First-principles data

## Cu2Ga2Se3S (space group C2)
r²SCAN+rVV10 results
calculated minimum vertical gap between the valence and conduction bands: 0.77 eV
expt.: CuGaS0.5Se1.5 (alloy, I-42d): optical gap 1.67 eV (absorption)

## orthorhombic lead zirconium sulfide PbZrS3 (space group Pnma)
HSE06 results
calculated minimum vertical gap between the valence and conduction bands: 2.02 eV
calculated band gap with SOC: 2.00 eV

## orthorhombic CoHPO3·H2O (space group Pca2_1)
HSE06 results
calculated minimum vertical gap between the valence and conduction bands: 4.62 eV

## rhombohedral GeTe
HSE06 results
calculated minimum vertical gap between the valence and conduction bands: 0.96 eV
calculated band gap with SOC: 0.63 eV
expt.: optical gap 0.8 eV (crystalline, approximate absorption edge, probably Burstein-shifted above the true gap)

## La2GaN3 (space group C2/c)
HSE06 results
calculated minimum vertical gap between the valence and conduction bands: 2.79 eV
mass density: 6.97 g cm⁻³
ΔE vs. competing phases: -14 meV atom⁻¹
expt.: La2GaN3 (phase not stated): density 6.97 g/cm³ (167 K, calculated from X-ray cell)

## cubic ordered CdTe0.25S0.75 (space group P-43m)
HSE06+D3 results
calculated minimum vertical gap between the valence and conduction bands: 1.69 eV
calculated band gap with SOC: 1.56 eV
mass density: 5.26 g cm⁻³
ΔE vs. competing phases: 32 meV atom⁻¹

## monoclinic tin tungsten oxide Sn3WO6 (space group C2/c)
HSEsol results
calculated minimum vertical gap between the valence and conduction bands: 2.67 eV
calculated band gap with SOC: 2.65 eV
mass density: 6.47 g cm⁻³
ΔE vs. competing phases: 49 meV atom⁻¹

## orthorhombic Ba2SiO4 (space group Pnma)
HSE06 results
calculated minimum vertical gap between the valence and conduction bands: 6.42 eV
calculated band gap with SOC: 6.42 eV

## tetragonal AgSrSF (space group P4/nmm)
HSE06 results
calculated minimum vertical gap between the valence and conduction bands: 2.37 eV

## rhombohedral Ca3TeO6 (space group R-3)
HSE06 results
calculated minimum vertical gap between the valence and conduction bands: 5.26 eV
calculated band gap with SOC: 4.96 eV

## tetragonal strontium calcium zirconium oxide Sr2CaZr3O9 (space group P4/mmm)
HSE06 results
calculated minimum vertical gap between the valence and conduction bands: 5.30 eV
calculated band gap with SOC: 4.86 eV

## tetragonal SnGa4Sb2Se (space group I-4)
HSE06 results
calculated minimum vertical gap between the valence and conduction bands: 0.50 eV

## monoclinic CdCu2GeTe2Se2 (space group C2)
r2SCAN results
calculated minimum vertical gap between the valence and conduction bands: 0.16 eV

## orthorhombic ordered CdSe0.5S0.5 (space group Pna2_1)
HSE06 results
calculated minimum vertical gap between the valence and conduction bands: 1.84 eV
calculated band gap with SOC: 1.76 eV
mass density: 5.13 g cm⁻³
ΔE vs. competing phases: 3 meV atom⁻¹

## Pb2HfZrO6 (space group R3)
HSE06 results
calculated minimum vertical gap between the valence and conduction bands: 4.10 eV
calculated band gap with SOC: 3.81 eV

## monoclinic strontium titanium nitride Sr5Ti2N6 (space group C2/c)
HSE06 results
calculated minimum vertical gap between the valence and conduction bands: 2.59 eV
calculated band gap with SOC: 2.59 eV